With ωB97M-V//ωB97X-D3(BJ), we obtain for gaseous TeOF (name: fluorooxotellurium) a Te 5p AO contribution to the excess-electron MO (optimized anion) of 58 %, an O 2p AO contribution to the excess-electron MO (optimized anion) of 36 % and a r_rms of the extra electron's orbital in the relaxed anion of 1.8 Å.
With ωB97M-V//ωB97X-D3(BJ), we obtain for gaseous TeF3 (name: tellurium trifluoride) a Te 5p AO contribution to the excess-electron MO (optimized anion) of 82 %, a F 2p AO contribution to the excess-electron MO (optimized anion) of 16 % and a r_rms of the extra electron's orbital in the relaxed anion of 1.7 Å.